According to PBEsol ΔSCF on r²SCAN+rVV10 geometries, a surface Ir atom (bonded to 9 Ir, and to F of the adsorbate; 1.2 Å below the adsorbate-free surface's top heavy atom) beside adsorbed atomic F on Ir(111), with a quarter layer of O in fcc hollows (2×2) (coverage 0.98 per nm²) (remark: its lab check passed, but had no case like this) has an Ir 4f7/2 binding energy (referenced to the Fermi level, calibrated to one measured line) of 60.83 eV and a ΔBE(Ir 4f7/2) vs. the substrate peak of 0.02 eV.